Simulation summary

amorphous Si64Al25P11 oxide | r2SCAN+rVV10 (remark: a learned potential made the glass; this method failed its lab check; its conductivities tend to be low) | Allen–Feldman thermal conductivity κAF at T = 600 K: 1.10 W/(m K)